compound  space group  method  result
La5 Ni6  Cmmm  r2SCAN  La 5d orbital occupancy per atom 2.3; normalized first moment of the occupied La 5d projected density of states about E$_{F}$ -2.09 eV; La 4f orbital occupancy per atom 0.2; normalized first moment of the occupied La 4f projected density of states about E$_{F}$ -1.64 eV; Ni 3d orbital occupancy per atom 8.9; normalized first moment of the occupied Ni 3d projected density of states about E$_{F}$ -1.85 eV
F5 W1  C2/c  r2SCAN+U+rVV10 shifted to the HSE06 gap  long-wavelength limit of the optical refractive index n$_{∞}$ 1.68; ε$_{∞}$ 2.82; RI at 589 nm 1.71; birefringence Δn at long wavelengths 0.106; Δn at 589 nm 0.121; optical absorption edge at 1 μm⁻¹ (direct transitions only) 2.64 eV